First-principles data

## Sr3Al2Sn2 intermetallic (Immm), (011)-oriented surface, outermost layer Sr, subsurface Sn
r2SCAN results
electron work function: 2.62 eV

## MnRhAs (manganese rhodium arsenide) (P-62m), (11-21)-oriented surface, outermost layer 2 As, subsurface 2 Mn
r2SCAN results
electron work function: 4.49 eV

## PbNb3S6 (lead niobium sulfide) (P6_3/mcm), (10-11)-oriented surface, outermost layer S, subsurface Pb
r2SCAN results
electron work function: 4.50 eV

## Cu3VSeS3 (R3m), (02-21)-oriented surface, outermost layer 3 Cu, subsurface S
r2SCAN results
electron work function: 5.83 eV

## TiFePt2 intermetallic (I4/mmm), (101)-oriented surface, outermost layer Pt, subsurface Fe
r2SCAN results
electron work function: 4.60 eV

## LaPd2Ge2 (I4/mmm), (001) surface, ending in half a plane of La over Ge
r2SCAN results
electron work function: 2.48 eV

## Sc2MgPd4Al (P4/mmm), (100) surface, ending in ScPd2Al over ScMgPd2
r2SCAN results
electron work function: 4.00 eV

## Ba7Al4Ge9 (barium aluminum germanide) (Fmm2), (010)-oriented surface, outermost layer Al, subsurface BaGe3
r2SCAN results
electron work function: 3.59 eV

## ZrRh2Pt intermetallic (P4/mmm), (001)-oriented surface, outermost layer 2 Rh, subsurface ZrPt
r2SCAN results
electron work function: 4.70 eV

## Nb7S8 (P3m1), (10-10) surface, ending in 2 S over Nb
r2SCAN results
electron work function: 4.66 eV

## Nb6SbTe (Pm-3), (110) surface, ending in half a plane of SbTe over 2 Nb
r2SCAN results
electron work function: 4.06 eV

## CePdGa3 intermetallic (Cmcm), (101)-oriented surface, outermost layer Ga, subsurface CePdGa
r2SCAN results
electron work function: 4.10 eV

## PdVS2 (P-6m2), (10-11) surface, ending in S over V
r2SCAN results
electron work function: 4.74 eV

## GaV2O5 (gallium vanadium oxide) (P-1), (010)-oriented surface, outermost layer 2 O, subsurface 2 O and GaVO2
r2SCAN results
electron work function: 5.00 eV

## ErZn12 intermetallic (I4/mmm), (100)-oriented surface, outermost layer a half layer of Zn, subsurface ErZn4
r2SCAN results
electron work function: 4.34 eV

## four-layer hexagonal BaRuO3, (10-10)-oriented surface, outermost layer 2 O, subsurface BaRu2
r2SCAN results
electron work function: 4.14 eV

## Ir3Si4 (iridium silicide) (Pnma), (001)-oriented surface, outermost layer Ir, subsurface Si and IrSi
r2SCAN results
electron work function: 4.42 eV

## vasilite (Pd16S7), (111)-oriented surface, outermost layer 3 Pd, subsurface 3 S and 9 Pd
r2SCAN results
electron work function: 5.11 eV

## Nd2CdGe2 (neodymium cadmium germanide) (P4/mbm), (100)-oriented surface, outermost layer a half layer of Cd, subsurface Ge
r2SCAN results
electron work function: 3.82 eV

## Mo2N (molybdenum nitride) (Pbcn), (010)-oriented surface, outermost layer N, subsurface 2 Mo
r2SCAN results
electron work function: 4.24 eV
experimental value: Mo2N (phase not stated): work function 5.33 eV

## Sc2N (scandium nitride) (R-3m), (01-12)-oriented surface, outermost layer Sc, subsurface Sc and 2 N
r2SCAN results
electron work function: 3.21 eV

## brownmillerite-type Ca2MnAlO5, (110)-oriented surface, outermost layer Mn, subsurface CaO
r2SCAN results
electron work function: 3.03 eV

## 6H-SiC (P63mc), (10-10) surface, ending in half a plane of SiC over SiC
r2SCAN results
electron work function: 4.70 eV
experimental value: SiC (6H, P63mc): work function 4.8 eV

## Sr2GdO4 (strontium gadolinium oxide) (Pbam), (010)-oriented surface, outermost layer O, subsurface Sr
r2SCAN results
electron work function: 4.27 eV